| crystal | space group | functional | remark | B<sub>0</sub> [GPa] |
|---|---|---|---|---|
| triclinic In<sub>2</sub>SiO<sub>5</sub> | #2 | PBEsol | - | 123 |
| tetragonal YSc<sub>2</sub>GaC | #123 | HSEsol | - | 104 |
| Cu4CoSi2S7 | C2 | PET-OMat-S+D3(BJ) (machine-learned potential) | not the ground state | 87 |
| orthorhombic TaV<sub>3</sub>Pt<sub>4</sub> | #42 | SevenNet-0 (machine-learned potential) | - | 221 |
| monoclinic NiPt<sub>7</sub>Al<sub>4</sub> | #6 | PBEsol | - | 224 |
| tetragonal Fe<sub>3</sub>Co<sub>3</sub>Pt<sub>2</sub>Ni<sub>2</sub> | #99 | SevenNet-l3i5 (machine-learned potential) | - | 156 |
| orthorhombic Ni<sub>5</sub>Ge | #67 | PBEsol | - | 222 |
| rhombohedral Rh<sub>3</sub>Al<sub>4</sub> | #166 | MACE-MPA-0 (machine-learned potential) | - | 159 |
| monoclinic Y<sub>5</sub>ScNi<sub>2</sub>Zn<sub>4</sub> | #12 | PBEsol | - | 77 |
| monoclinic Sc<sub>2</sub>FeSiGe | #12 | SevenNet-0 (machine-learned potential) | - | 105 |
| monoclinic Hf<sub>4</sub>NbC<sub>2</sub>N<sub>3</sub> | #8 | PBEsol | - | 275 |
| orthorhombic BaMgO<sub>2</sub> | #62 | PBEsol | - | 94 |
| Fe3Co2Si3 | Cmmm | PBEsol | - | 248 |
| Ag6Cu | R-3m | PBEsol | - | 123 |
| trigonal CsCdBiBr<sub>6</sub> | #149 | PBEsol | - | 12 |
| monoclinic Hf<sub>2</sub>PtSe<sub>4</sub>TeS | #8 | PET-OMat-S+D3(BJ) (machine-learned potential) | - | 36 |
| tetragonal GaGe<sub>2</sub>Sb | #122 | r2SCAN | - | 58 |
| cubic Nb<sub>3</sub>Ga<sub>2</sub>C | #213 | PET-OMAD-S (machine-learned potential) | - | 180 |
| monoclinic Ca<sub>3</sub>PdZn<sub>8</sub> | #12 | MACE-MPA-0 (machine-learned potential) | - | 54 |
| trigonal La<sub>2</sub>Pt<sub>3</sub>PdSn<sub>2</sub> | #156 | PBEsol | - | 114 |
| orthorhombic Ir<sub>2</sub>NiCu<sub>2</sub>Al<sub>5</sub> | #38 | PBEsol | - | 180 |
| hexagonal Y<sub>3</sub>RhGa<sub>3</sub>Si<sub>2</sub> | #189 | PBEsol | - | 106 |
| monoclinic InAl<sub>2</sub>Se<sub>3</sub> | #12 | PET-OMAD-S+D3(BJ) (machine-learned potential) | - | 32 |
| monoclinic IrPdSi<sub>2</sub> | #11 | PBEsol | - | 198 |